Compound  Space group  Theory  Result
C16H24CoN2O14S2  P-1  r2SCAN+rVV10  magnitude of the Co quadrupole coupling constant 103 MHz; position of the highest-frequency peak in the cobalt NQR spectrum 20.6 MHz; Vzz at the S nucleus -21.5 ×10²¹ V/m²; asymmetry parameter of the electric field gradient at S 0.84; magnitude of the S quadrupole coupling constant 36.0 MHz; position of the highest-frequency peak in the sulfur NQR spectrum 20.0 MHz
In7MgSr2  P-4m2  r2SCAN  magnitude of the Mg quadrupole coupling constant 5.56 MHz; position of the highest-frequency peak in the magnesium NQR spectrum 1.67 MHz
BaCrO6Sb  P312  r2SCAN+U  magnitude of the Cr quadrupole coupling constant 44.7 MHz; position of the highest-frequency peak in the chromium NQR spectrum 22.3 MHz; Vzz at the Sb nucleus 1.77 ×10²¹ V/m²; asymmetry parameter of the electric field gradient at Sb 0.05; magnitude of the Sb quadrupole coupling constant 23.2 MHz; position of the highest-frequency peak in the antimony NQR spectrum 6.96 MHz
GeNbS2  P63/mmc  r2SCAN  magnitude of the Nb quadrupole coupling constant 34.4 MHz; position of the highest-frequency peak in the niobium NQR spectrum 5.74 MHz; Vzz at the S nucleus 2.19 ×10²¹ V/m²; asymmetry parameter of the electric field gradient at S 0.00; magnitude of the S quadrupole coupling constant 3.67 MHz; position of the highest-frequency peak in the sulfur NQR spectrum 1.84 MHz
C4H12Cu3Mo2N2O10  P-1  r2SCAN+U+rVV10  magnitude of the Mo quadrupole coupling constant 3.79 MHz; position of the highest-frequency peak in the molybdenum NQR spectrum 1.12 MHz
KBrF4  I4/mcm  r2SCAN  magnitude of the Br quadrupole coupling constant 1193 MHz; position of the highest-frequency peak in the bromine NQR spectrum 596 MHz; Vzz at the F nucleus 20.0 ×10²¹ V/m²; asymmetry parameter of the electric field gradient at F 0.12
CrSe3V  R-3  r2SCAN  magnitude of the V quadrupole coupling constant 6.09 MHz; position of the highest-frequency peak in the vanadium NQR spectrum 1.31 MHz; Vzz at the Se nucleus -10.0 ×10²¹ V/m²; asymmetry parameter of the electric field gradient at Se 0.42
C6H12CaCoO12  C2/c  r2SCAN+U+rVV10  magnitude of the Co quadrupole coupling constant 109 MHz; position of the highest-frequency peak in the cobalt NQR spectrum 21.5 MHz
BaCaAg2In2  P-3m1  r2SCAN  magnitude of the In quadrupole coupling constant 247 MHz; position of the highest-frequency peak in the indium NQR spectrum 41.1 MHz
TaVW14  Cmmm  r2SCAN  magnitude of the V quadrupole coupling constant 1.12 MHz; position of the highest-frequency peak in the vanadium NQR spectrum 0.231 MHz
Ni2Sc2Zr3  C2/m  r2SCAN  magnitude of the Ni quadrupole coupling constant 24.2 MHz; position of the highest-frequency peak in the nickel NQR spectrum 12.5 MHz
CaCu2Sc  P4/mmm  r2SCAN  magnitude of the Sc quadrupole coupling constant 11.3 MHz; position of the highest-frequency peak in the scandium NQR spectrum 2.43 MHz; Vzz at the Cu nucleus -2.28 ×10²¹ V/m²; asymmetry parameter of the electric field gradient at Cu 0.00; magnitude of the Cu quadrupole coupling constant 12.1 MHz; position of the highest-frequency peak in the copper NQR spectrum 6.06 MHz